First-principles data

Calculations on YC3O6H3 (#160) with PBEsol (remark: without LO-TO splitting) yield a highest optical phonon frequency at Γ of 2941 cm-1.
Calculations on Zn2CdMg2O5 (#166) (uniaxial [1-100] strain of -0.75%) with PET-MAD-S 1.6 (machine-learned potential) yield a V/N of 10.2 Å³/atom.
With r2SCAN, we obtain for IrRbS2 (#166) a harmonic mean of the directional hole effective masses of 0.858 m_e.
With PET-MAD-S 1.6 (machine-learned potential), we obtain for AlGa2InAs4 (#160) an isotropic average of the lattice thermal conductivity tensor at 300 K of 19.50 W m⁻¹ K⁻¹, an in-plane (⊥ c) lattice thermal conductivity at 300 K of 23.18 W m⁻¹ K⁻¹ and a mean κ_lat of the monoisotopic crystal at T = 300 K of 19.70 W m⁻¹ K⁻¹.